Calculated properties

Q: What does PBEsol give for Ti randomly substituted for Al in orthorhombic TiAl2 [#65] (defect concentration 9% on the Al sublattice, 6.2 per 100 sites overall, FM starting configuration) (remark: relaxed without spin)?
A: The g(E_F), electronic density of states per atom at the Fermi level is 0.66 states/(eV atom).

Q: What does r²SCAN give for a freestanding NW (wire axis ∥ [110], D = 0.79 nm) of cubic osmium monosilicide [#221] (modeled as a periodic Os8Si8 cell of 16 atoms) (remark: magnetic here, unlike the bulk, perhaps spuriously)?
A: The g(E_F), electronic density of states per atom at the Fermi level is 0.365 states/(eV atom).

Task: estimate the PBEsol + non-self-consistent spin-orbit coupling on rescaled r²SCAN geometries result for a free-standing 0.69 nm thick (100) film of NbAs [I41md] (4 atomic layers, with 2.4 N atoms/nm² adsorbed in an ordered layer on the top face) (remark: functionals differ widely on its moments; run without spin, though it may be magnetic).
Answer: density of states at the Fermi energy per conductor atom 0.847 states/(eV atom)

Q: What does r²SCAN give for a freestanding NW (wire axis ∥ [0001], D = 0.44 nm) of trigonal Al3Pd2 [#164] (modeled as a periodic Al3Pd2 cell of 5 atoms)?
A: The g(E_F), electronic density of states per atom at the Fermi level is 0.273 states/(eV atom).

Q: What does PBEsol + non-self-consistent spin-orbit coupling on rescaled r²SCAN geometries give for a freestanding 1.13 nm thick membrane with (100) surface orientation, made of cubic hafnium nitride [#225] (5-layer slab)?
A: The g(E_F), electronic density of states per atom at the Fermi level is 0.266 states/(eV atom).

Task: estimate the r²SCAN on PBEsol geometries result for Hf randomly substituted for Ru in hexagonal ruthenium [#194] (c = 3.1/100 per lattice site).
Answer: g(E_F), electronic density of states per atom at the Fermi level 0.76 states/(eV atom)

Q: What does r²SCAN give for a freestanding 1.28 nm thick membrane with (0001) surface orientation, made of hexagonal tungsten carbide [#187] (9 atomic layers, W-terminated on both sides, ordered N adlayer of 6.8 atoms/nm² on the top surface)?
A: The density of states at the Fermi energy per conductor atom is 0.307 states/(eV atom).

Task: estimate the r²SCAN result for a freestanding 1.12 nm thick membrane with (100) surface orientation, made of orthorhombic palladium monosilicide [#62] (16-atomic-layer slab, Si-terminated on both sides, unrelaxed spacing of 0.97 Å to the subsurface Pd layer).
Answer: g(E_F), electronic density of states per atom at the Fermi level 0.336 states/(eV atom)

Task: estimate the PBEsol result for Hf randomly substituted for Mo in cubic molybdenum [#229] (c = 3.0/100 per lattice site).
Answer: g(E_F), electronic density of states per atom at the Fermi level 0.52 states/(eV atom)

Task: estimate the RPBE on rescaled r²SCAN geometries result for a free-standing 1.18 nm thick (110) film of HfSi2 [Cmcm] (20 atomic layers, both faces Si-terminated and cut 0.38 Å above the next Si layer).
Answer: g(E_F), electronic density of states per atom at the Fermi level 0.302 states/(eV atom)

Q: What does r²SCAN on PBEsol geometries give for anti-site disordering in cubic cobalt monosilicide [#198] (Bragg–Williams order parameter 0.90, with 1 for perfect order and 0 for complete disorder, initialized ferromagnetically) (remark: this functional tends to overestimate metals' moments)?
A: The g(E_F), electronic density of states per atom at the Fermi level is 0.28 states/(eV atom) and the ΔE per atom with respect to the ideal crystal is 0.118 eV atom⁻¹.

Task: estimate the PBEsol result for Br randomly substituted for Cu in cubic copper [#225] (c = 5.8/100 per lattice site).
Answer: g(E_F), electronic density of states per atom at the Fermi level 0.29 states/(eV atom)

Q: What does PBEsol give for randomly placed Cl atoms on Al sites in Ru2Al3 [I4/mmm] (6.0 per 100 lattice sites, or 10% of the Al sites)?
A: The g(E_F), electronic density of states per atom at the Fermi level is 0.23 states/(eV atom).

Task: estimate the PBEsol on rescaled r²SCAN geometries result for a freestanding 1.43 nm thick membrane with (112) surface orientation, made of tetragonal diplatinum silicide [#139] (7-layer slab).
Answer: g(E_F), electronic density of states per atom at the Fermi level 0.318 states/(eV atom)

Q: What does RPBE on rescaled r²SCAN geometries give for a freestanding 1.96 nm thick membrane with (111) surface orientation, made of cubic ScAl2 [#227] (17-atomic-layer slab, Al-terminated on both sides, unrelaxed spacing of 1.64 Å to the subsurface Sc layer)?
A: The g(E_F), electronic density of states per atom at the Fermi level is 0.555 states/(eV atom).

Task: estimate the RPBE on rescaled r²SCAN geometries result for a freestanding 0.88 nm thick membrane with (110) surface orientation, made of tetragonal Al3Os2 [#139] (4-layer slab).
Answer: g(E_F), electronic density of states per atom at the Fermi level 0.855 states/(eV atom)

Q: What does RPBE on rescaled PBEsol geometries give for a freestanding 0.79 nm thick membrane with (0001) surface orientation, made of hexagonal cobalt [#194] (4 layers of atoms, upper face decorated with ordered nitrogen adatoms at an areal density of 9.6 nm⁻²) (remark: a lower magnetic state may have been missed)?
A: The density of states at the Fermi energy per conductor atom is 1.04 states/(eV atom).

Q: What does LDA on PBEsol geometries give for Rh randomly substituted for Cu in tetragonal copper dialuminide [#140] (defect-to-lattice-site ratio 2.9:100, corresponding to 9% of the copper positions)?
A: The g(E_F), electronic density of states per atom at the Fermi level is 0.35 states/(eV atom).

Task: estimate the PBEsol result for amorphous Ru48Mo12N40 (a-Ru48Mo12N40) (from a melt-quench simulation) (remark: some light atoms bonded to each other; not fully relaxed; a learned potential made the glass).
Answer: electronic DOS N(ε_F) per atom 0.62 states/(eV atom)

Task: estimate the PBEsol result for a free-standing 1.8 nm thick (111) film of Ni [Fm-3m] (9 atomic layers).
Answer: g(E_F), electronic density of states per atom at the Fermi level 1.71 states/(eV atom)

Q: What does PBEsol on rescaled r²SCAN geometries give for a freestanding NW (wire axis ∥ [10-10], D = 0.82 nm) of hexagonal niobium disilicide [#180] (modeled as a periodic Nb10Si20 cell of 30 atoms) (remark: its moments gain little, and may vanish with more k-points)?
A: The g(E_F), electronic density of states per atom at the Fermi level is 0.976 states/(eV atom).

Task: estimate the LDA on PBEsol geometries result for randomly distributed F interstitials in tetragonal zirconium trialuminide [#139] (D0₂₃-type, 5.8 for every 100 host lattice sites).
Answer: g(E_F), electronic density of states per atom at the Fermi level 0.29 states/(eV atom)

Q: What does PBEsol on rescaled r²SCAN geometries give for a freestanding NW (wire axis ∥ [100], D = 0.83 nm) of cubic purple plague [#225] (modeled as a periodic Al12Au6 cell of 18 atoms)?
A: The g(E_F), electronic density of states per atom at the Fermi level is 0.480 states/(eV atom).

Task: estimate the RPBE on rescaled r²SCAN geometries result for a freestanding 0.42 nm thick membrane with (10-10) surface orientation, made of trigonal Al3Ni2 [#164] (4 atomic planes thick, aluminum outermost on each side).
Answer: g(E_F), electronic density of states per atom at the Fermi level 0.317 states/(eV atom)

Q: What does PBEsol give for randomly placed In atoms on Al sites in Al [Fm-3m] (5.8 per 100 lattice sites)?
A: The g(E_F), electronic density of states per atom at the Fermi level is 0.42 states/(eV atom).